Simulation summary

Crystal, Symmetry, System, Method, γ (relative to bulk and molecular H2) [J m-2]
diamond-cubic Ge, Fd-3m, "(111) surface, 16.4 Å film, hydrogen-capped", PET-OMAD-S (machine-learned potential), 0.280
SiGe, Iba2, "(100) surface, 13.5 Å film, hydrogen-capped", PET-OMat-S (machine-learned potential), 0.127